When cesium mercury gallium bromide (CsHgGa2Br8) (R-3) is calculated with r2SCAN+rVV10, the dNN(Ga–Br) is 2.33 Å, the dNN(Hg–Br) is 3.10 Å and the dNN(Cs–Br) is 3.77 Å.